At the DFT-r2SCAN level, tetragonal GaMgNi2 (space group P4/mmm, No. 123) shows a Ni quadrupolar coupling constant C_Q (absolute value) of 3.46 MHz, a highest Ni NQR frequency of 1.73 MHz, a V_zz at the Ga nucleus of -1.49 ×10²¹ V/m², a η_Q(Ga) of 0.00, a Ga quadrupolar coupling constant C_Q (absolute value) of 6.17 MHz and a highest Ga NQR frequency of 3.09 MHz.

At the DFT-r2SCAN level, monoclinic B2Cr3Mo2 (space group C2/m, No. 12) shows a B quadrupolar coupling constant C_Q (absolute value) of 0.210 MHz and a highest B NQR frequency of 0.106 MHz.

According to r2SCAN+rVV10, LiInAl2Cl8 (space group P-3m1) has an In quadrupolar coupling constant C_Q (absolute value) of 65.8 MHz, a highest In NQR frequency of 11.0 MHz, a V_zz at the Al nucleus of -0.94 ×10²¹ V/m², a η_Q(Al) of 0.00, an Al quadrupolar coupling constant C_Q (absolute value) of 3.34 MHz and a highest Al NQR frequency of 1.00 MHz.

According to DFT-r2SCAN, Tb2Ni2In (space group Cmmm) has an In quadrupolar coupling constant C_Q (absolute value) of 222 MHz and a highest In NQR frequency of 36.9 MHz.

According to DFT-r2SCAN, tetragonal Ge3NbTa4 (space group I4/mcm, No. 140) has a Nb quadrupolar coupling constant C_Q (absolute value) of 21.7 MHz and a highest Nb NQR frequency of 3.62 MHz.

At the r2SCAN+rVV10 level, C7H6INO4S (space group P21/c) shows a S quadrupolar coupling constant C_Q (absolute value) of 7.88 MHz, a highest S NQR frequency of 4.03 MHz, a V_zz at the I nucleus of 189 ×10²¹ V/m², a η_Q(I) of 0.02, an I quadrupolar coupling constant C_Q (absolute value) of 3146 MHz and a highest I NQR frequency of 944 MHz.

At the r2SCAN+rVV10 level, triclinic AlBr6K (space group P1, No. 1) shows an Al quadrupolar coupling constant C_Q (absolute value) of 3.30 MHz and a highest Al NQR frequency of 0.923 MHz.

At the DFT-r2SCAN level, tetragonal Ir6MnTi (space group P4/mmm, No. 123) shows a Mn quadrupolar coupling constant C_Q (absolute value) of 3.08 MHz and a highest Mn NQR frequency of 0.924 MHz.

At the DFT-r2SCAN level, MgRuSbO6 (space group P42nm) shows a Ru quadrupolar coupling constant C_Q (absolute value) of 23.4 MHz, a highest Ru NQR frequency of 6.91 MHz, a V_zz at the Sb nucleus of -4.27 ×10²¹ V/m², a η_Q(Sb) of 0.49, a Sb quadrupolar coupling constant C_Q (absolute value) of 56.1 MHz and a highest Sb NQR frequency of 16.1 MHz.

According to DFT-r2SCAN, trigonal Al3Ca3O14Si2Ta (space group P321, No. 150) has an Al quadrupolar coupling constant C_Q (absolute value) of 6.77 MHz, a highest Al NQR frequency of 2.03 MHz, a V_zz at the Ta nucleus of -13.2 ×10²¹ V/m², a η_Q(Ta) of 0.00, a Ta quadrupolar coupling constant C_Q (absolute value) of 1012 MHz and a highest Ta NQR frequency of 217 MHz.

According to r2SCAN+U, monoclinic CuGd2O12Se4 (space group P21/c, No. 14) has a Cu quadrupolar coupling constant C_Q (absolute value) of 42.8 MHz and a highest Cu NQR frequency of 21.5 MHz.

At the DFT-r2SCAN level, orthorhombic CCaGeRu2 (space group Cmcm, No. 63) shows a Ru quadrupolar coupling constant C_Q (absolute value) of 94.1 MHz, a highest Ru NQR frequency of 25.7 MHz, a V_zz at the Ge nucleus of 4.04 ×10²¹ V/m², a η_Q(Ge) of 0.86, a Ge quadrupolar coupling constant C_Q (absolute value) of 19.2 MHz and a highest Ge NQR frequency of 2.99 MHz.

At the DFT-r2SCAN level, orthorhombic BaGaMg4 (space group Pmma, No. 51) shows a Ga quadrupolar coupling constant C_Q (absolute value) of 15.3 MHz and a highest Ga NQR frequency of 7.72 MHz.

At the DFT-r2SCAN level, tetragonal CuMoTi4 (space group P4/mmm, No. 123) shows a Cu quadrupolar coupling constant C_Q (absolute value) of 13.8 MHz and a highest Cu NQR frequency of 6.89 MHz.

At the DFT-r2SCAN level, tetragonal Fe3NbV2 (space group P4/mmm, No. 123) shows a V quadrupolar coupling constant C_Q (absolute value) of 0.058 MHz and a highest V NQR frequency of 0.012 MHz.

At the DFT-r2SCAN level, monoclinic Au6Cu2Ge (space group C2/m, No. 12) shows a Ge quadrupolar coupling constant C_Q (absolute value) of 20.9 MHz and a highest Ge NQR frequency of 3.44 MHz.

According to DFT-r2SCAN, orthorhombic AsCa2MgP (space group Cmc21, No. 36) has an As quadrupolar coupling constant C_Q (absolute value) of 34.3 MHz, a highest As NQR frequency of 18.2 MHz, a V_zz at the P nucleus of 1.97 ×10²¹ V/m² and a η_Q(P) of 0.03.

According to DFT-r2SCAN, cubic C3O9Rb2Sr2 (space group I213, No. 199) has a Sr quadrupolar coupling constant C_Q (absolute value) of 43.2 MHz, a highest Sr NQR frequency of 7.20 MHz, a V_zz at the C nucleus of 3.02 ×10²¹ V/m² and a η_Q(C) of 0.05.

According to DFT-r2SCAN, tetragonal AlMg4Sn (space group P4/mmm, No. 123) has an Al quadrupolar coupling constant C_Q (absolute value) of 3.51 MHz, a highest Al NQR frequency of 1.05 MHz, a V_zz at the Sn nucleus of 2.05 ×10²¹ V/m² and a η_Q(Sn) of 0.00.

At the DFT-r2SCAN level, tetragonal Cu4GaZn4 (space group I4/mmm, No. 139) shows a Zn quadrupolar coupling constant C_Q (absolute value) of 3.14 MHz, a highest Zn NQR frequency of 0.853 MHz, a V_zz at the Ga nucleus of 0.48 ×10²¹ V/m², a η_Q(Ga) of 0.00, a Ga quadrupolar coupling constant C_Q (absolute value) of 1.99 MHz and a highest Ga NQR frequency of 0.993 MHz.

According to DFT-r2SCAN, Y3CuGa2Al3 (space group P-62m) has an Al quadrupolar coupling constant C_Q (absolute value) of 2.82 MHz and a highest Al NQR frequency of 0.793 MHz.

According to DFT-r2SCAN, tetragonal CaCo2Ge2 (space group I4/mmm, No. 139) has a Co quadrupolar coupling constant C_Q (absolute value) of 28.2 MHz, a highest Co NQR frequency of 6.04 MHz, a V_zz at the Ge nucleus of 7.92 ×10²¹ V/m², a η_Q(Ge) of 0.00, a Ge quadrupolar coupling constant C_Q (absolute value) of 37.5 MHz and a highest Ge NQR frequency of 6.25 MHz.

According to r2SCAN+U, monoclinic Cl2Cs2I4Pu (space group C2/m, No. 12) has an I quadrupolar coupling constant C_Q (absolute value) of 327 MHz, a highest I NQR frequency of 96.1 MHz, a V_zz at the Cl nucleus of 4.87 ×10²¹ V/m², a η_Q(Cl) of 0.30, a Cl quadrupolar coupling constant C_Q (absolute value) of 9.62 MHz and a highest Cl NQR frequency of 4.88 MHz.

According to r2SCAN+U, tetragonal CoCr4MgO8 (space group I-4m2, No. 119) has a Co quadrupolar coupling constant C_Q (absolute value) of 4.61 MHz, a highest Co NQR frequency of 0.983 MHz, a V_zz at the Cr nucleus of -1.01 ×10²¹ V/m², a η_Q(Cr) of 0.54, a Cr quadrupolar coupling constant C_Q (absolute value) of 3.66 MHz and a highest Cr NQR frequency of 1.92 MHz.

According to r2SCAN+U, monoclinic BaF7NiZn (space group P21/c, No. 14) has a Zn quadrupolar coupling constant C_Q (absolute value) of 9.40 MHz, a highest Zn NQR frequency of 2.70 MHz, a V_zz at the Ni nucleus of 11.8 ×10²¹ V/m², a η_Q(Ni) of 0.78, a Ni quadrupolar coupling constant C_Q (absolute value) of 46.2 MHz and a highest Ni NQR frequency of 25.3 MHz.

At the DFT-r2SCAN level, orthorhombic CaGa4O8Sr (space group Imm2, No. 44) shows a Ca quadrupolar coupling constant C_Q (absolute value) of 2.77 MHz, a highest Ca NQR frequency of 0.570 MHz, a V_zz at the Ga nucleus of 2.63 ×10²¹ V/m², a η_Q(Ga) of 0.93, a Ga quadrupolar coupling constant C_Q (absolute value) of 10.9 MHz and a highest Ga NQR frequency of 6.17 MHz.

According to r2SCAN+rVV10, tetragonal Ba5Bi2OS (space group P4/mmm, No. 123) has an O quadrupolar coupling constant C_Q (absolute value) of 3.43 MHz, a highest O NQR frequency of 1.03 MHz, a V_zz at the S nucleus of -5.63 ×10²¹ V/m², a η_Q(S) of 0.00, a S quadrupolar coupling constant C_Q (absolute value) of 9.45 MHz and a highest S NQR frequency of 4.72 MHz.

According to DFT-r2SCAN, EuIr2Ge2 (space group I4/mmm) has a Ge quadrupolar coupling constant C_Q (absolute value) of 23.3 MHz and a highest Ge NQR frequency of 3.88 MHz.

At the DFT-r2SCAN level, tetragonal AlAuPdPt (space group P4mm, No. 99) shows an Al quadrupolar coupling constant C_Q (absolute value) of 2.36 MHz and a highest Al NQR frequency of 0.707 MHz.

According to DFT-r2SCAN, orthorhombic BaCaGe (space group Pnma, No. 62) has a Ca quadrupolar coupling constant C_Q (absolute value) of 0.329 MHz, a highest Ca NQR frequency of 0.070 MHz, a V_zz at the Ge nucleus of 1.42 ×10²¹ V/m², a η_Q(Ge) of 0.09, a Ge quadrupolar coupling constant C_Q (absolute value) of 6.72 MHz and a highest Ge NQR frequency of 1.12 MHz.

At the DFT-r2SCAN level, LiGd2RuO6 (space group P21/c) shows a Gd quadrupolar coupling constant C_Q (absolute value) of 424 MHz, a highest Gd NQR frequency of 217 MHz, a V_zz at the Ru nucleus of 1.86 ×10²¹ V/m², a η_Q(Ru) of 0.44, a Ru quadrupolar coupling constant C_Q (absolute value) of 20.7 MHz and a highest Ru NQR frequency of 6.00 MHz.

At the DFT-r2SCAN level, NiInS2 (space group Cc) shows an In quadrupolar coupling constant C_Q (absolute value) of 30.1 MHz and a highest In NQR frequency of 4.63 MHz.